Simulation summary

formula; system; theory; remark; shortest bond length between an Zn atom of the adsorbate and an Cu atom of the surface [Å]; largest Δd(Zn-C) on adsorption [Å]
ZnEt2/Cu(111) adsorption system with no coadsorbates; adsorbed as the whole molecule, 0.67 per square nanometre; r2SCAN+rVV10; at best metastable, as a reacted form is lower in r2SCAN+rVV10; 2.46; 0.064